First-principles data

Crystal & Space group & System & Method & Remark & Surface formation energy [J m⁻²] \\
\hline
MgNi$_4$Ga$_3$(10-10) slab & R-3m & 5.9 Å film & PBEsol & - & 1.73 \\
Y2Pt2Bi & P4/mbm & (100) surface, 3.9 Å film & HSE03+SOC & doubtful: it includes the strain energy of another functional's geometry & 1.21 \\
ZrAgAl(100) slab & Cmcm & 9.3 Å film & r²SCAN+SOC & - & 1.61 \\
Cr$_2$Mn(10-10) slab & P-3m1 & 10.2 Å film & MACE-MPA-0 (machine-learned potential) & - & 3.30 \\
VCr$_2$Mn(110) slab & F-43m & 8.0 Å film & r2SCAN & doubtful: the run may have ended in a false, metastable or unconverged electronic or spin state & 3.17 \\
Hf$_6$AuAs$_2$(10-10) slab & P-62m & 19.3 Å film & PBEsol & - & 1.86 \\
Ba$_4$Mg$_3$Ag(110) slab & P4/mmm & 11.9 Å film & HISS & doubtful: it includes the strain energy of another functional's geometry & 0.40 \\
WSi$_2$C$_3$(010) slab & Imm2 & 4.8 Å film & BLYP & doubtful: it includes the strain energy of another functional's geometry & 1.46 \\
ScPd$_4$As$_2$(001) slab & P4$_2$/mnm & 8.0 Å film & PBEsol & - & 1.37 \\
Ca$_3$Ag$_2$(100) slab & P4/mbm & 4.0 Å film & vdW-DF-cx & doubtful: it includes the strain energy of another functional's geometry & 0.81 \\
CaNi$_2$In$_2$(010) slab & C2/m & 6.0 Å film & HSE12s & doubtful: it includes the strain energy of another functional's geometry & 0.97 \\
Ti$_6$In$_2$O(10-10) slab & P-3m1 & 10.2 Å film & MACE-MPA-0 (machine-learned potential) & - & 1.44 \\
Ti$_4$WCo$_3$(110) slab & P4/mmm & 8.5 Å film & BEEF-vdW & doubtful: it includes the strain energy of another functional's geometry & 2.17 \\
Pt3Zn2 & R-3m & (10-11) surface, 7.3 Å film & SevenNet-l3i5 (machine-learned potential) & - & 1.49 \\
SrTlO$_2$Br(010) slab & P2$_1$/m & 6.5 Å film & MACE-MPA-0 (machine-learned potential) & - & 0.40 \\
ordered InAs$_{0.5}$Sb$_{0.5}$(110) slab & I-42d & 6.7 Å film & PBEsol & - & 0.52 \\
Pd2Si & Fm-3m & (110) surface, 12.0 Å film & PBEsol & - & 1.33 \\
V3Al & Fm-3m & (110) surface, 8.5 Å film & r2SCAN & - & 2.43 \\
ordered NiGa$_{0.8}$Al$_{0.2}$(110) slab & P4/mmm & 4.1 Å film & SevenNet-0 (machine-learned potential) & - & 1.23 \\
TiCoAl$_4$(010) slab & Amm2 & 5.9 Å film & HSE06 & doubtful: it includes the strain energy of another functional's geometry & 1.74 \\
La$_3$Pt$_2$NiSn$_3$(10-10) slab & P-62m & 6.6 Å film & PET-OMat-S (machine-learned potential) & - & 0.90 \\
PdAl$_3$(100) slab & Pnma & 13.4 Å film & BEEF-vdW & doubtful: it includes the strain energy of another functional's geometry & 1.50 \\
Mg$_2$TaN$_3$(110) slab & C2/c & 5.0 Å film & HSE06 & - & 1.46 \\
SrCaSb(100) slab & I4/mmm & 4.8 Å film & PBEsol & - & 0.57 \\